DFT results

Compound; Case; Functional; Remark; Result
β-Si3N4(0001) with 6.0 F and 6.0 NH per nm²; "etch step (*N)2SiF2 + H2O(g) → (*N)SiF2(OH) + *NH (H2O breaking the Si-N back bond; once the site has reacted with 1 HF; the site also has a dative bond to *NH2), 1.50 nm² cell"; HSE06-D3(BJ)//r2SCAN+rVV10; "r2SCAN+rVV10 missed its lab check on barriers; a higher saddle may lie on the way; a lower path may exist; other bonds change too"; activation energy of the reverse reaction 1.86 eV
Si(110), with one H on each top Si atom; etch step (*Si)(*SiH)2Si(OH) + H2O(g) + NH3(g) → (*SiH)2Si(OH)2 + *SiH + NH3(g) (H2O breaking the Si-Si back bond, with NH3 as the proton's relay), 1.25 nm² cell; HSE06-D3(BJ)//r2SCAN+rVV10 with a ωB97M-V cluster correction; "r2SCAN+rVV10 missed its lab check on barriers; a higher saddle may lie on the way; the saddle covers only a later part of the step; the saddle covers only part of the step"; reverse activation energy relative to the adsorbed products 1.56 eV
amorphous SiO2 with 4.1 OH per nm²; "reaction O-H* + O-AlBr2* → (O)2AlBr* + HBr (later ligand exchange; following O-H* + AlBr3 → O-AlBr2* + HBr; the grafted Al is bonded to one O and one OH of the surface), 1.45 nm² cell"; r2SCAN+rVV10; "this method missed its lab check on barriers; one patch of a glass that a learned potential made; other bonds change too"; "reverse activation energy from the adsorbed products 0.40 eV; max(Ej − Ei) over all states i and later states j of the reaction path, including the desorbed state 1.85 eV"
hydroxylated m-HfO2(-111) slab carrying 2.3 terminal OH and 2.3 bridging OH groups per square nanometre; "reaction O-Mg(C5H5)* + H2O → O-Mg(OH)* + CpH (co-reactant's ligand exchange; following O-H* + MgCp2 → O-Mg(C5H5)* + CpH; the grafted Mg is bonded to two O and one OH of the surface), 1.31 nm² supercell"; RPBE//r2SCAN+rVV10; "r2SCAN+rVV10 missed its lab check on barriers; a higher saddle may lie on the way; the barrier may be largely the molecule's release from another site; the saddle covers only a later part of the step; the saddle covers only part of the step"; reverse activation energy relative to the adsorbed products 0.39 eV
(001) silicon with a SiO2 overlayer; Si dangling bond (backed by three Si, a centre of the Pb family) near the interface, 0.9 Å into the Si from interface 1, total charge 0, reaction: Si-H + H2O → Si-OH + H2; hybrid DFT (HSE06); "one path at one site in one model; not checked against measurements"; activation energy of the reverse reaction 1.95 eV
near-interface Si dangling bond with three O back-bonds at SiO2/Si-strained Si0.5Ge0.5(001); 3.6 Å into the amorphous SiO2 from interface 2, total charge 0, reaction: Si-Cl + H2O → Si-OH + HCl; HISS; "one path at one site in one model; not checked against measurements"; activation energy of the reverse reaction 1.46 eV